DFT results

DFT-r2SCAN gives As$_{2}$O$_{3}$ (P6$_{3}$mc) (under 12 GPa) a lattice parameter along the a axis of 6.877 Å, a unit cell dimension c of 5.131 Å, a ρ of 6.254 g/cm³, an average nearest-neighbour interatomic distance of 1.854 Å and an As-site bond distance averaged over the first neighbor shell of 2.177 Å. In experiments on As2O3 (arsenolite, Fd-3m) at ambient pressure, the density is 3.865 g/cm³ (X-ray density).
DFT-r2SCAN gives cubic Ta₂CrFe (Fm3̄m) a lattice parameter along the a axis of 6.109 Å, a ρ of 13.68 g/cm³ and an average nearest-neighbour interatomic distance of 2.645 Å.
r2SCAN+D3(BJ) predicts that In3Te4 (R-3m) (+1.6% uniaxial strain along [1-100]) has a lattice parameter along the a axis of 4.317 Å, a unit cell dimension c of 41.04 Å, a ρ of 6.497 g/cm³, an average nearest-neighbour interatomic distance of 2.933 Å, a shortest Te–neighbor distance in the first coordination shell of 2.867 Å and a distance from tellurium to the furthest atom in its first coordination sphere of 3.267 Å. Experimentally, unstrained In3Te4 (hR7, R-3m) has a = 4.27, c = 40.9 Å.
DFT-r2SCAN gives Al$_{2}$Rh$_{3}$Mo (P4/mmm) (ε_[001] = -1.5%, uniaxial) a lattice parameter along the a axis of 2.881 Å, a unit cell dimension c of 9.790 Å, a ρ of 9.373 g/cm³, an average nearest-neighbour interatomic distance of 2.576 Å, a shortest Mo–neighbor distance in the first coordination shell of 2.749 Å and a distance from molybdenum to the furthest atom in its first coordination sphere of 2.881 Å.